{"formula": "calcium magnesium sulfide (Ca5MgS6)", "sg": "No. 12", "case": "neutral oxygen in an interstitial position, 36-atom supercell, referenced to the pure elements", "xc": "GGA-PBEsol", "formation enthalpy [eV]": -0.93}
{"formula": "WGa4", "sg": "Im-3m", "case": "neutral Ga interstitial, 25-atom cell, W-rich", "xc": "HSE06 hybrid DFT", "remark": "doubtful: it includes the strain energy of another functional's geometry", "formation enthalpy [eV]": 1.05}
{"formula": "K2WCl4Br2", "sg": "No. 87", "case": "neutral copper in an interstitial position, 36-atom supercell, referenced to the pure elements", "xc": "PET-OMat-S (machine-learned potential)", "formation enthalpy [eV]": 1.05}
{"formula": "zirconium palladium telluride (Zr2Pd3Te10)", "sg": "No. 2", "case": "neutral vacant palladium site (site 1 of 2), 30-atom supercell, referenced to the pure elements", "xc": "rVV10", "formation enthalpy [eV]": 1.46}
{"formula": "Sc5Ru4Ga", "sg": "P4/mmm", "case": "neutral Sc vacancy (site 2 of 3), 40-atom cell, from the pure elements", "xc": "PET-OMAD-S (machine-learned potential)", "formation enthalpy [eV]": 5.09}
{"formula": "Sr-In-Bi compound SrInBi2", "sg": "No. 123", "case": "neutral strontium-on-indium antisite, 32-atom supercell, referenced to the pure elements", "xc": "MS-PBEl", "remark": "doubtful: it includes the strain energy of another functional's geometry", "formation enthalpy [eV]": -0.94}
{"formula": "La-Sc-Ga compound LaScGa2", "sg": "No. 225", "case": "neutral scandium-on-lanthanum antisite, 32-atom supercell, referenced to the pure elements", "xc": "HSE06 hybrid DFT", "remark": "doubtful: it includes the strain energy of another functional's geometry", "formation enthalpy [eV]": 0.25}
{"formula": "Sn5Ge4Si7", "sg": "No. 6", "case": "neutral vacant germanium site (site 3 of 4), 32-atom supercell, referenced to the pure elements", "xc": "GGA-PBEsol", "formation enthalpy [eV]": 0.36}
{"formula": "gallium aluminum sulfide (GaAlS3)", "sg": "No. 62", "case": "neutral aluminum-on-gallium antisite, 40-atom supercell, referenced to the pure elements", "xc": "GGA-PBEsol", "formation enthalpy [eV]": -0.93}
{"formula": "Fe-Sn compound Fe3Sn7", "sg": "No. 229", "case": "neutral hydrogen in an interstitial position, 40-atom cell, Fe-rich growth conditions", "xc": "SCAN+rVV10", "remark": "doubtful: it includes the strain energy of another functional's geometry", "formation enthalpy [eV]": 0.17}
{"formula": "scandium silver telluride (ScAgTe2)", "sg": "No. 160", "case": "neutral vacant silver site, 28-atom supercell, referenced to the pure elements", "xc": "r2SCAN meta-GGA", "formation enthalpy [eV]": 0.36}
{"formula": "La2Pd3AuP4", "sg": "P-4m2", "case": "neutral P-on-Au antisite, 40-atom cell, from the pure elements", "xc": "GGA-PBEsol", "formation enthalpy [eV]": 1.06}
{"formula": "Ti-Bi compound Ti3Bi", "sg": "No. 5", "case": "neutral titanium interstitial, 32-atom cell, Ti-rich growth conditions", "xc": "r2SCAN meta-GGA", "formation enthalpy [eV]": 1.68}
{"formula": "Ba3OS2", "sg": "No. 164", "case": "neutral sulfur interstitial, 24-atom supercell, referenced to the pure elements", "xc": "HSE06 hybrid DFT", "remark": "doubtful: it includes the strain energy of another functional's geometry", "formation enthalpy [eV]": 0.00}
{"formula": "Mg-Au-In compound Mg7Au2In", "sg": "No. 139", "case": "neutral vacant indium site, 50-atom supercell, referenced to the pure elements", "xc": "HSE06 hybrid DFT", "remark": "doubtful: it includes the strain energy of another functional's geometry", "formation enthalpy [eV]": 1.44}
{"formula": "zinc-blende SnC", "case": "neutral carbon-on-tin antisite, 32-atom cell, C-rich growth conditions", "xc": "r2SCAN meta-GGA", "formation enthalpy [eV]": 5.54}
{"formula": "CrMo3C2N2", "sg": "No. 156", "case": "neutral vacant carbon site (next to 6 Mo), 32-atom supercell, referenced to the pure elements", "xc": "HSE06 hybrid DFT", "remark": "doubtful: it includes the strain energy of another functional's geometry", "formation enthalpy [eV]": 1.98}
{"formula": "nickel platinum fluoride (NiPtF6)", "sg": "No. 148", "case": "neutral copper in an interstitial position, 32-atom supercell, referenced to the pure elements", "xc": "GGA-PBEsol", "formation enthalpy [eV]": 1.84}
{"formula": "Au-Cu-Sn compound AuCuSn3", "sg": "No. 2", "case": "neutral gold-on-copper antisite, 30-atom supercell, referenced to the pure elements", "xc": "SevenNet-0 (machine-learned potential)", "formation enthalpy [eV]": -0.39}
{"formula": "lanthanum tungsten nitride (La3W2N6)", "sg": "No. 139", "case": "neutral boron in an interstitial position, 33-atom supercell, referenced to the pure elements", "xc": "HSE06 hybrid DFT", "remark": "doubtful: it includes the strain energy of another functional's geometry", "formation enthalpy [eV]": 0.89}
{"formula": "In3Al2N3As2", "sg": "No. 8", "case": "neutral lithium in an interstitial position, 30-atom supercell, referenced to the pure elements", "xc": "GAM", "remark": "doubtful: it includes the strain energy of another functional's geometry", "formation enthalpy [eV]": 0.88}
{"formula": "indium gallium aluminum antimonide (InGa5Al2Sb8)", "sg": "No. 1", "case": "neutral indium-on-aluminum antisite (site 1 of 2), 32-atom supercell, referenced to the pure elements", "xc": "SOGGA", "remark": "doubtful: it includes the strain energy of another functional's geometry", "formation enthalpy [eV]": 0.08}
{"formula": "Sc2AgGa", "sg": "P4/mmm", "case": "neutral Ga vacancy, 32-atom cell, from the pure elements", "xc": "PET-MAD-S 1.6 (machine-learned potential)", "formation enthalpy [eV]": 1.55}
{"formula": "gallium aluminum phosphide (GaAl2P3)", "sg": "No. 186", "case": "neutral vacant phosphorus site (next to 3 Al and 1 Ga), 36-atom supercell, referenced to the pure elements", "xc": "r2SCAN meta-GGA", "formation enthalpy [eV]": 4.58}
{"formula": "Ga4Al4As7Sb", "sg": "Cm", "case": "neutral Al vacancy (site 4 of 4), 32-atom cell, from the pure elements", "xc": "DFT-LDA", "remark": "doubtful: it includes the strain energy of another functional's geometry", "formation enthalpy [eV]": 3.71}
{"formula": "Sc-Fe-Rh compound Sc4FeRh3", "sg": "No. 139", "case": "neutral vacant scandium site, 32-atom supercell, referenced to the pure elements", "xc": "r2SCAN+rVV10", "remark": "doubtful: the cells may be in different spin or electronic states, so their differences needn't come from the stated change", "formation enthalpy [eV]": 3.37}
{"formula": "yttrium scandium sulfide (YSc2S3)", "sg": "No. 164", "case": "neutral vacant yttrium site, 24-atom supercell, referenced to the pure elements", "xc": "GGA-PBEsol", "remark": "doubtful", "formation enthalpy [eV]": 1.43}
{"formula": "B4PAs2Sb", "sg": "R3m", "case": "neutral As vacancy (site 1 of 2), 32-atom cell, from the pure elements", "xc": "GGA-PBEsol", "remark": "doubtful: the cell, or its vacuum, may be too small for this result", "formation enthalpy [eV]": 4.18}
{"formula": "cesium rubidium bromide (Cs3RbBr4)", "sg": "No. 139", "case": "neutral rubidium interstitial, 32-atom supercell, referenced to the pure elements", "xc": "GGA-PBEsol", "formation enthalpy [eV]": 1.64}
{"formula": "Au-Al compound Au4Al", "sg": "No. 87", "case": "neutral vacant aluminum site, 25-atom cell, Au-rich growth conditions", "xc": "HSE06 hybrid DFT", "remark": "doubtful: it includes the strain energy of another functional's geometry", "formation enthalpy [eV]": 0.28}
{"formula": "calcium magnesium copper phosphide (Ca2Mg2CuP3)", "sg": "No. 194", "case": "neutral phosphorus-on-copper antisite, 48-atom supercell, referenced to the pure elements", "xc": "PBEsol+D3(BJ)", "remark": "doubtful: it includes the strain energy of another functional's geometry", "formation enthalpy [eV]": 0.84}
{"formula": "SrAg2SnS3Se", "sg": "No. 1", "case": "neutral vacant silver site (site 2 of 2), 32-atom supercell, referenced to the pure elements", "xc": "GGA-PBEsol", "formation enthalpy [eV]": 0.10}